First-principles data

formula; system; functional; remark; highest occupied level of the slab's upper half (relative to vacuum) [eV]; lowest unoccupied level of the slab's upper half (relative to vacuum) [eV]
initially bare InP(110), after adsorbing 5.4 H per nm²; 1.47 nm² cell; r2SCAN+rVV10; this method missed its lab check on level shifts; -5.07; -3.53
pristine AlN(101̄0) surface; simulation cell with a 0.93 nm² cross-section parallel to the surface; HSE06//r2SCAN+rVV10; -; -6.30; -2.43
β-Si3N4(0001) with 6.0 NH2 and 6.0 NH per nm², after replacing 4.0 NH2 per nm² by Br; 1.50 nm² cell; r2SCAN+rVV10; -; -5.91; -1.00
hydroxylated MgO(111), with 13.1 bridging OH per nm², after adsorbing 4.4 HF per nm²; 0.92 nm² cell; HSE06//r2SCAN+rVV10; a rebuilt layer, which a real surface needn't reach; -7.09; -1.45